Calculated properties

When C on Si's site near the interface of SiO2 on Si0.75Ge0.25(001) strained to Si (1.1 Å into the amorphous SiO2 from interface 1, at a site bonded to 4 O) is calculated with TASK (remark: one site in one model; shallow levels aren't counted), the stable charge state across the Si0.75Ge0.25 band gap is 0.00 e.